{"formula": "rhombohedral BiCd2SbI4", "sg": "#160", "xc": "r2SCAN+rVV10", "bulk modulus [GPa]": 19}